Computed values

- BPSG oxide with atomic ratios B/Si = 3/14 and P/Si = 2/14 (simulation cell Si28B6P4O75), reaction P-O + NH3 → P-NH2 + H-O of one molecule with one P-O bond, at one 1.58 Å bond picked as typical, with the attacked P bonded to 4 O, and the leaving O to 1 B and 1 P at an angle of 140° to the bond: PBE0-D3(BJ) on r2SCAN+rVV10 geometries (remark: barely checked against measurements; the glass is a bond-switching model; other bonds change too; probably about 0.2 eV too low, to judge by coupled cluster on molecules; includes the molecule's move from another atom, where it may react more easily) activation barrier (from the molecule's lowest state beside the bond) 2.50 eV
- substrate-free ZrO2 film with a thickness of 8 cation layers, cut parallel to the (011) plane of the polar Pca21 crystal, polar axis c, with 1 × (O added as a peroxide) on each face per 38 Å² cell, faces named by its polarization as cut: PBEsol on r2SCAN+rVV10 geometries (remark: not checked against measurements; the film left that phase as it relaxed, and what it became depends on the search) excess energy per surface area (mean of both faces, relative to the crystal and free O2 at 0 K) 1.203 J/m², energy relative to the bulk monoclinic (P21/c) phase and free O2 at 0 K 407.3 meV per cation, vacuum level at the polarization's positive face minus that at its negative face -0.01 eV
- clean CoSi2(111) with the surface stacking sequence Si/Co/Si, Ge atom (in GeH2; bonded to 2 H, and to Co and Si of the surface) of reacted GeH4 (split into GeH2 (on Co and Si) and 2 × H (on Si)), coverage 0.91 per nm²: RPBE ΔSCF on r2SCAN+rVV10 geometries (remark: its lab check passed, but had no case like this; a 3p hole stands in for the 3d one; other products may be lower) core-level Ge 3d5/2 binding energy (from the Fermi level, calibrated to one measured line) 29.68 eV
- rutile TiO2 with 4 Hf for Ti in 8 formula units, one quasi-random cell, stress-free, space group Cm, the ideal rutile cell's axes a ≤ b: PBEsol on r2SCAN+rVV10 geometries (remark: not checked against measurements) mean Born effective charge of Ti along a 5.60 e, mean Born effective charge of Ti along b 5.60 e, mean Born effective charge of Ti along c 6.93 e, mean Born effective charge of Hf along a 5.70 e, mean Born effective charge of Hf along b 5.70 e, mean Born effective charge of Hf along c 6.62 e